We ran r²SCAN on Y₃MnC₃ (space group No. 63) and found that its shortest Mn–C distance is 1.80 Å and its shortest Y–C distance is 2.41 Å. When HgInGaTe$_{4}$ (space group I$\bar{4}$, no. 82) is calculated with r2SCAN shifted to the HSE06 gap + SOC, the theoretical offset of the absorption onset above the band gap is 0.14 eV, the direct absorption edge (α = 10 μm⁻¹) is 2.17 eV, the direct absorption coefficient at 589 nm is 8.4 per μm and the ideal PCE at 0.5 μm absorber thickness (direct transitions only) is 29.0 %. We ran r2SCAN+U shifted to the HSE06 gap on Na$_{2}$CdFeCl$_{6}$ (space group P1, no. 1) and found that its direct absorption edge (α = 1 μm⁻¹) is 4.53 eV, its theoretical offset of the absorption onset above the band gap is 0.87 eV, its direct absorption edge (α = 10 μm⁻¹) is 5.00 eV, its direct absorption coefficient at 589 nm is 0.00 per μm and its ideal PCE at 0.5 μm absorber thickness (direct transitions only) is 0.1 %. We ran HSE06 on KHg(CN)$_{2}$Cl·H$_{2}$O (space group Pnma, no. 62) and found that its theoretical minimum direct energy gap is 4.34 eV, its theoretical band gap in the presence of spin-orbit coupling is 4.07 eV and its theoretical direct band gap with SOC is 4.22 eV.